Simulation summary

Compound & Space group & Theory & V/N [Å3/atom] \\
\hline
CuAu-I ordered InGaAs2 & P-4m2 & PBE & 26.6 \\
InSc3N4 & R-3m & PET-OMAD-S+D3(BJ) (machine-learned potential) & 11.2 \\